Na$_{2}$HOBr [P2$_{1}$/m]
functional: PBEsol
effective mass of electrons: 0.35 m_e

Ga$_{5}$P$_{3}$As$_{2}$ [R3m]
functional: r2SCAN
remark: doubtful
effective mass of electrons: 0.20 m_e

Cs$_{4}$BeAs$_{2}$ [R$\bar{3}$m]
functional: r2SCAN
effective mass of electrons: 0.33 m_e

Sc$_{2}$InGa$_{2}$N$_{5}$ [I4mm]
functional: LDA
remark: doubtful
effective mass of electrons: 0.11 m_e

Al$_{3}$InPAsSb$_{2}$ [Amm2]
functional: HSE06
effective mass of electrons: 0.17 m_e

BaPbC4N4S4 [C2]
functional: GLLB-SC
remark: doubtful
effective mass of electrons: 1.09 m_e

In$_{3}$AlP$_{3}$Sb [R3m]
functional: PBEsol
effective mass of electrons: 0.07 m_e

ZnTiF$_{6}$ [Fm$\bar{3}$m]
functional: LDA
remark: doubtful
effective mass of electrons: 6.16 m_e

NaAgC2 [P4/mmm]
functional: mBJ
effective mass of electrons: 0.45 m_e

Ga$_{2}$Al$_{4}$P$_{3}$As$_{3}$ [P$\bar{4}$m2]
functional: SOGGA
effective mass of electrons: 0.29 m_e

AgYTe2 [R3m]
functional: r2SCAN
effective mass of electrons: 2.13 m_e

SnGeSi$_{2}$O$_{8}$ [Immm]
functional: WC
effective mass of electrons: 0.30 m_e

TiSi$_{3}$C$_{4}$ [Amm2]
functional: WC
remark: doubtful
effective mass of electrons: 0.54 m_e

CaAl$_{2}$ZrO$_{6}$ [R3]
functional: PBEsol
remark: doubtful
effective mass of electrons: 2.04 m_e

Cs$_{2}$RbMg$_{3}$H$_{9}$ [R$\bar{3}$m]
functional: r2SCAN
effective mass of electrons: 0.40 m_e

In$_{2}$TiCl$_{6}$ [C2/m]
functional: LDA
remark: doubtful
effective mass of electrons: 1.21 m_e

RhClBr$_{2}$ [C2/m]
functional: r²SCAN+D3(BJ)-ATM
effective mass of electrons: 1.26 m_e

BaSr$_{2}$Ga$_{4}$O$_{9}$ [R32]
functional: r2SCAN
remark: doubtful
effective mass of electrons: 0.28 m_e

Cd$_{3}$Zn$_{3}$S$_{2}$Se$_{4}$ [P3m1]
functional: r²SCAN+D3(BJ)-ATM
effective mass of electrons: 0.13 m_e

Ba$_{3}$SrCaO$_{5}$ [Cm]
functional: PBEsol
effective mass of electrons: 0.59 m_e

MgZn$_{3}$O$_{2}$S$_{2}$ [Pmm2]
functional: LDA
effective mass of electrons: 0.33 m_e

Ba$_{2}$TiPdO$_{6}$ [Fm$\bar{3}$m]
functional: PBEsol
remark: doubtful
effective mass of electrons: 0.36 m_e

Li$_{2}$Al$_{2}$Te$_{3}$Se [C2]
functional: r2SCAN
effective mass of electrons: 0.37 m_e

BaSrTlTaO$_{6}$ [F$\bar{4}$3m]
functional: PBEsol
effective mass of electrons: 0.36 m_e